Y3CuSe6 (P-1), +2% uniaxial strain along [001]
functional: DFT-LDA
mean density of states in a window of roughly ±0.2 eV centred on E_F: 0.250 states/eV per atom
E_strain: 1.675 meV atom⁻¹
uniaxial normal stress (compression negative): 0.993 GPa

AlFe2Ti (No. 123), -0.75% equibiaxial strain in (100)
functional: DFT (r2SCAN)
mean density of states in a window of roughly ±0.2 eV centred on E_F: 0.869 states/eV per atom
mean carrier speed at the Fermi energy: 2.066 10⁵ m/s
degree of spin polarisation around E_F: -76.40 %
largest on-site spin moment: 0.558 Bohr magnetons
E_strain: 1.034 meV atom⁻¹
mean in-plane stress σ_∥ (positive = tensile): -2.211 GPa